compound	symmetry	case	method	remark	result
C1 In1 Pr3	#221	-	PBE	-	average volume per atom 25.7 Å^3/atom
Cu2 Ni1	#71	-	r²SCAN	-	Fermi velocity averaged over the Fermi surface 5.090 10⁵ m/s
Al1 As6 Ga3 Sc2	#8	at 1.5 GPa	PET-MAD-S 1.6 (machine-learned potential)	-	average volume per atom 20.0 Å^3/atom
PTaO4	Cmcm	-	r2SCAN+D3(BJ)-ATM	-	ΔE$_f$ -2.36 eV/atom
TiNbN2	C2/m	-	PBEsol	-	electronic density of states near the Fermi level (within about 0.4 eV) 0.426 states/eV per atom
fergusonite YTaO$_4$	#15	-	PET-OMAD-S (machine-learned potential)	-	K$_0$ 159 GPa
Ge3 Ni4 Si1	#6	-	revTPSS	-	electronic density of states near the Fermi level (within about 0.2 eV) 0.271 states/eV per atom
Cr1 O6 Sr2 Ti1	#225	-	SevenNet-0 (machine-learned potential)	-	average volume per atom 11.9 Å^3/atom
Mg3 O8 Zn5	#6	under +0.75% shear between [001] and [010]	PBE	-	E(ε) − E(0) 0.097 meV per atom; shear stress τ 0.317 GPa
orthorhombic perovskite CsEuBr3	Pnma	-	PBE+U	-	ΔE$_f$ -2.33 eV/atom
wurtzite SiGe	P63mc	-	PET-OMAD-S (machine-learned potential)	-	modulus of rigidity (Hill average) 47.14 GPa; VRH Young's modulus 117.4 GPa; elastic modulus C$_{11}$ 143.6 GPa; elastic modulus C$_{12}$ 50.16 GPa; elastic modulus C$_{13}$ 34.60 GPa; elastic modulus C$_{33}$ 166.8 GPa
Cl1 Mg1 P3 Zr2	#123	-	MACE-MPA-0 (machine-learned potential)	-	elastic modulus C$_{44}$ 35.38 GPa; ν$_H$ 0.245; polycrystalline longitudinal sound velocity 6.529 km/s; isotropic aggregate V$_S$ 3.793 km/s; θ$_D$ from the mean sound velocity 458.9 K
InGaN2	Cm	-2.25% biaxial strain in the (010) plane	PBEsol	-	average volume per atom 13.0 Å^3/atom
vacancy-ordered double perovskite Cs$_2$TeCl$_6$	-	-2.4% axial strain in the [110] direction	PET-MAD-S 1.6 (machine-learned potential)	-	E(ε) − E(0) 1.176 meV per atom; axial stress under uniaxial loading (tensile positive) -0.506 GPa
alpha-NaOH	-	-	WC	doubtful	hole effective mass m$_h$* harmonically averaged over directions 1.397 m_0
Fe1 Ir3	#221	-	PBEsol	not the ground state	magnetic moment 0.77 Bohr magnetons per atom